Calculated properties

[rev-vdW-DF2//r2SCAN+rVV10] bare (111) face of iridium, reaction RuCp2 → Ru(C5H5)* + C5H5* (RuCp2 = bis(cyclopentadienyl)ruthenium), 1.02 nm² periodic slab model (remark: not checked against measurements): energy change of reaction from isolated reactants to adsorbed products = -2.62 eV
[rev-vdW-DF2//r2SCAN+rVV10] Si(110), with one H on each top Si atom, reaction Si-H* + RuO4 → Si-(RuO4·H)*, 1.25 nm² cell (remark: not checked against measurements): energy change of reaction from isolated reactants to adsorbed products = -2.54 eV
[optB88-vdW//r2SCAN+rVV10] a-MoO3 surface (4.1 OH nm⁻²) representing the native oxide of molybdenum, reaction O-H* + MoCl5 → O-MoCl4* + HCl at a full inhibitor layer of butylphosphonic acid (bound by BuPO3H2 + OH* → PC4H10O3* + H2O; 3.4 per nm²), less one molecule per cell,, 1.46 nm² periodic slab model (remark: not checked against measurements; includes a rearrangement of the surface; one patch of a glass that a learned potential made; the reference layer relaxed to a lower form): net reaction energy with reactants and products at infinite separation = -0.18 eV
[optB88-vdW//r2SCAN+rVV10] amorphous HfO2 surface bearing 6.7 OH groups per nm², reaction O-[C3H9Si]* + InMe3 → O-InMe2* + [C3H9Si]Me (InMe3 = trimethylindium) at a full inhibitor layer of (dimethylamino)trimethylsilane (bound by SiMe3(NMe2) + H* → SiC3H9* + C2H7N; 2.5 per nm²), 1.19 nm² periodic slab model (remark: not checked against measurements; one patch of a glass that a learned potential made): energy change of reaction from isolated reactants to adsorbed products = -1.06 eV, net reaction energy with reactants and products at infinite separation = -0.35 eV